## hexagonal gadolinium(III) oxide, nitrogen at the oxygen position (N_O) (6-fold site), sublattice concentration 1/18
r²SCAN results
net magnetic moment of the simulation cell (spin only): 85 μ_B
largest on-site spin moment: 6.909 μ_B

## TiMnPtAl (F4̄3m), iridium at the platinum position (Ir_Pt), sublattice concentration 1/8
r²SCAN results
remark: doubtful
net magnetic moment of the simulation cell (spin only): 5 μ_B

## strontium aluminum niobate (Fm3̄m), iridium at the niobium position (Ir_Nb), sublattice concentration 1/4
PBEsol results
net magnetic moment of the simulation cell (spin only): 2 μ_B

## dimagnesium silicate (P3̄m1), beryllium at the silicon position (Be_Si), sublattice concentration 1/6
HSE06 results
net magnetic moment of the simulation cell (spin only): 2 μ_B

## BaPbHf2O6 (Amm2), Ga substituting for Pb, 1 in 4
r2SCAN+rVV10 results
net magnetic moment of the simulation cell (spin only): 1 μ_B
largest on-site spin moment: 0.226 μ_B

## thallium tetracyanoborate (C2/c), phosphorus at the carbon position (P_C), sublattice concentration 1/16
optB88-vdW results
net magnetic moment of the simulation cell (spin only): 1 μ_B
largest on-site spin moment: 0.351 μ_B

## Cs₂CaI₄ (I4/mmm), selenium at the iodine position (Se_I) (2-fold site), sublattice concentration 1/20
r²SCAN results
net magnetic moment of the simulation cell (spin only): 1 μ_B
largest on-site spin moment: 0.685 μ_B

## Ca2Al2O5 (Ima2), Cd substituting for Al (4-fold site), 1 in 8
r2SCAN+D3(BJ)-ATM results
remark: doubtful: the moment doesn't fit the electron count, so bands are partly filled on this k-mesh
net magnetic moment of the simulation cell (spin only): 0.778 μ_B
largest on-site spin moment: 0.157 μ_B

## Ni₇Si (Fm3̄m), neutral silicon monovacancy (V_Si), 32 atoms per supercell
r²SCAN results
remark: doubtful
net magnetic moment of the simulation cell (spin only): 16.21 μ_B

## wolframite-type gallium orthotantalate, sodium at the tantalum position (Na_Ta), sublattice concentration 1/8
AM05 results
net magnetic moment of the simulation cell (spin only): 4.002 μ_B
largest on-site spin moment: 0.591 μ_B

## FrNa₂SbS₄ (I4̄2m), tin at the antimony position (Sn_Sb), sublattice concentration 1/4
r2SCAN+rVV10 results
net magnetic moment of the simulation cell (spin only): 1 μ_B
largest on-site spin moment: 0.168 μ_B

## delafossite copper(I) gallium oxide (R3̄m), rhodium at the copper position (Rh_Cu), with 14.3% rhodium
r2SCAN-L results
remark: doubtful
net magnetic moment of the simulation cell (spin only): 0.122 μ_B
largest on-site spin moment: 0.086 μ_B

## α-plumbous oxide, lutetium at the lead position (Lu_Pb), sublattice concentration 1/16
rVV10 results
remark: doubtful: the moment doesn't fit the electron count, so bands are partly filled on this k-mesh
net magnetic moment of the simulation cell (spin only): 0.852 μ_B
largest on-site spin moment: 0.046 μ_B

## Mn₄SnO₈ (C2/m), phosphorus at the oxygen position (P_O) (site 2 of 3), sublattice concentration 1/16
TASK results
remark: not the ground state
net magnetic moment of the simulation cell (spin only): 33 μ_B
largest on-site spin moment: 4.637 μ_B

## C₃N (Cmmm), neutral nitrogen monovacancy (V_N), 32 atoms per supercell
PBEsol+SOC results
net magnetic moment of the simulation cell (spin only): 2.999 μ_B
largest orbital moment magnitude on any atom: 0.000 μ_B

## Mg₃MoO₆ (R3), neutral magnesium-on-molybdenum antisite (Mg_Mo), 70 atoms per supercell
PBEsol results
net magnetic moment of the simulation cell (spin only): 4 μ_B
largest on-site spin moment: 0.479 μ_B